Computed values

With r²SCAN, we obtain for Al2Cu5Ni (P4/mmm) a heat of formation of -0.23 eV/atom.